First-principles data

- bare Re(0001) surface, ordered monolayer of the phosphonic acid C12H27O3P (R-PO(OH)2 → RPO3H* + ½ H2, R = dodecyl): r2SCAN+rVV10 on rev-vdW-DF2 geometries (remark: not checked against measurements; a small difference, which magnifies errors) energy change per molecule added on taking the packing density from 3.81 to 4.36 per nm² (negative if energy is released) -4.2 eV, energy change per molecule added on taking the packing density from 4.36 to 5.08 per nm² (negative if energy is released) -3.5 eV
- wurtzite AlN [P63mc, No. 186], W-on-Al substitution, charge +2, spin 1/2, about Cs symmetry, nucleus: Al with 4 N at 1.85 to 1.99 Å, 3.05 Å from the atom with the most spin, mean of 2 alike: DD-PBE0 on HSE06 geometries ²⁷Al C_Q 12.1 MHz, spin-up minus spin-down electron count in the atom's Voronoi cell 0.004 electrons
- interstitial H in amorphous In-Y oxide (In:Y = 5:1), charge -1, as a hydroxyl whose O is bonded to In at 2.18 Å, Y at 2.42 Å, Y at 2.69 Å, with the next O 1.83 Å from H: r2SCAN (remark: a learned potential made the glass; this method's wavenumbers just missed their lab check) harmonic O–H stretch wavenumber 3388 cm^-1, d_O-H 0.983 Å, q_Bader(H) 0.59 e
- SnO2 [P42/mnm, No. 136], rutile-type structure, uniaxial tension along [110], other stresses relaxed: r2SCAN strain energy at 1% tensile strain 1.3 meV atom⁻¹, strain energy at 2.5% tensile strain 7.9 meV atom⁻¹, strain energy at 5% tensile strain 30.0 meV atom⁻¹, strain energy at 7.5% tensile strain 63.4 meV atom⁻¹
- gaseous Mo(PMe3)⁻, sextet, in loosely held pieces, anion of: (trimethylphosphine)molybdenum: ωB97X-D3(BJ) Mo partial atomic charge (Hirshfeld) -0.84 e, Hirshfeld ρ_s(Mo) 4.95
- bare TiN(100), ordered monolayer of the alcohol C10H5F17O (R-OH → RO* + ½ H2, R = 1H,1H,2H,2H-perfluorodecyl), 3.74 molecules per nm², 2 per cell: r2SCAN+rVV10 on rev-vdW-DF2 geometries (remark: not checked against measurements) energy of reaction per attached molecule starting from the unfunctionalised substrate and the gas (negative if downhill) -2.28 eV, substrate work function before coating 2.78 eV
- diamond-cubic Ge [Fd-3m], Ga on Ge's site next to N on Ge's site, in its lowest form at each charge: DD-r2SCAN Ω_rel at q = 0 -25.7 Å³, slope of the defect formation energy versus biaxial strain in the (001) plane (tensile positive) for charge state 0 154 meV/%, strain sensitivity of the defect formation energy under [110] uniaxial tensile stress, signed minimum over orientations (q = 0) 75 meV/%, rate of change of the formation energy with uniaxial-stress tensile strain along [110], q = 0, highest value over orientations 76 meV/%
- oxidation of the Si–H bond in the silicon cluster model Si(SiH3)3–H by peracetic acid in water, 3 additional explicit water molecules, 1 M etchant, single-step oxidation: PBE0-D3(BJ)/SMD//B3LYP-D4 (remark: this method missed its lab check; the change with temperature is unreliable; another saddle is lower in this method) log10 of the Eyring rate constant per bond (s⁻¹) at 80 °C and 1 M etchant -7.1
- HBr* → Br* + H* on D0₂₃-ZrAl3(110), Al termination: rev-vdW-DF2 (remark: this method missed its lab check) barrier height from the adsorbed reactant to the transition state 0.07 eV, transition-state energy relative to the gas-phase reactant -0.24 eV
- aqueous cleavage of the Si-N bond of SiCl(OH)2-NHSiH3 (a cluster model of nitride with leftover Cl) by HO2⁻ (keeping its O-O bond), with 3 extra explicit water molecules and 1 M etchant, via an associative route: LC-ωPBE-D3(BJ)/SMD//B3LYP-D4 (remark: this method missed its lab check; ωB97M-V's Si-N barriers are far below those from measured etch rates) effective activation Gibbs energy at 25 °C (maximum rise above the lowest preceding minimum, reactants included) 54.4 kJ/mol, log10 of the Eyring rate constant per bond (s⁻¹) at 25 °C and 1 M etchant 3.3
- the aqueous oxidation of the Si-Si bond of SiF3-Si(SiH3)(GeH3)2 (a cluster model of SiGe) by H2O2, 3 further explicit waters, etchant at 1 mol/L, multistep oxidation: r2SCAN-D4/SMD//B3LYP-D4 (remark: this method missed its lab check) reactant-complex free energy at 25 °C, referenced to the free reactants 30.0 kJ/mol, ΔG at 25 °C from the separated reactants to the first transition state (Si–O bond formation with hydrogen transfer) 26.3 kJ/mol, G_rel of the intermediate (adduct, 25 °C, separated reactants as reference) 19.2 kJ/mol, Gibbs energy of the second transition state relative to the separated reactants (2 Si-O bonds form, Si-Si breaks, O-O breaks and H transfer, 25 °C) 10.4 kJ/mol, ΔG of the product complex vs. separated reactants (25 °C) -491.0 kJ/mol
- amorphous Ga2O3, Ga atom (bonded to 5 O at 1.86 to 2.04 Å), defect-free, quenched sample 8: r2SCAN (remark: such values missed their lab check; a learned potential made the glass; the sign means little, as η is near 1) gallium-71 quadrupolar coupling C_Q -8.3 MHz, quadrupolar asymmetry parameter η_Q 0.99
- Ta2C [P-3m1], Pt migration by the interstitial mechanism: PBEsol on r2SCAN geometries (remark: not checked against measurements; a lower path may be missing) in-plane migration barrier, (001) plane 3.64 eV, E_m (3D), upper bound 4.03 eV, solution energy at the highest saddle point, relative to bulk Pt 8.62 eV
- undoped Σ9 (114)[1-10] symmetric-tilt GB of fcc Cu, tension along z (GB normal) at 0 K, ε_xx = ε_yy = 0, 54-site bicrystal, min. width 2.5 Å, inter-GB distance 12 Å, ENCUT = 450 eV, ε_zz referred to the pure bicrystal length, σ_zz > 0 for tension: RPBE (remark: a lower structure of the boundary may exist; the cell's two boundaries interact; a rearranged structure's, as it has already given way in part) normal stress at 9% elongation 9.2 GPa, normal stress at 12% elongation 11.5 GPa, normal stress at 15% elongation 13.2 GPa, normal stress at 16.5% elongation 13.8 GPa
- SiOₓ (amorphous, x = 1.75, cell formula Si40O70), reaction Si-Si + HBr → Si-Br + H-Si of one molecule with one Si-Si bond, for one 2.38 Å bond taken as typical, between an attacked Si with 3 O and 1 Si nearest neighbours and a leaving Si with 3 O and 1 Si at 107°, 108° and 118° to the bond: r2SCAN+rVV10 (remark: barely checked against measurements; the glass is a bond-switching model; other bonds change too; probably about 0.2 eV too low, to judge by coupled cluster on molecules) barrier height ΔE‡ relative to the infinitely separated molecule and glass 1.48 eV, E_act with respect to the molecule's most favorable state next to the bond 1.39 eV
- step in which adsorbed Al(C2H5)2 and adsorbed NiCl2 react to give adsorbed Al(C2H5)2Cl and adsorbed NiCl on Al-terminated Ni2Al3(10-11): optB88-vdW//rev-vdW-DF2 (remark: this method puts whole depositions too far uphill) ΔE_rxn (species adsorbed separately) -0.20 eV